DFT results

Task: estimate the r2SCAN result for Mn2Pt3 (space group I4/mmm) (remark: not the ground state).
Answer: V/N 15.0 Å3/atom